Computed values

Task: estimate the HSE06 hybrid DFT result for monoclinic bismuth nickel niobium oxide (BiNiNbO5) (space group #6).
Answer: theoretical least direct gap 3.05 eV

Task: estimate the HSE06 hybrid DFT result for monoclinic NaSbSe2 (space group #7).
Answer: theoretical least direct gap 0.91 eV
Measurements on NaSbSe2 (Fm-3m) find a band gap of 1.3 eV (298 K, approximate).